First-principles data

Compound; Symmetry; Case; Functional; Remark; Result
MnFe6Co7; P2/m, #10; Ag-for-Fe substitution (site 1 of 3), doped with 16.7% silver; TM; -; "DOS within ~0.4 eV of EF 0.775 states/eV per atom; near-EF spin polarization -39.55 %; cell spin magnetic moment 28.15 μB; maximum local spin moment 2.724 μB"
RuWO5; Pmma, #51; -; vdW-DF3-opt1; doubtful: the average over energy may be far from the value at the Fermi level itself, and can even change the other way; DOS within ~0.4 eV of EF 0.196 states/eV per atom